Simulation summary

HSE06@PBE gives RbTe in Pbam, #55 (+1.6% [100] uniaxial strain) a calculated VBM–CBM gap of 1.60 eV.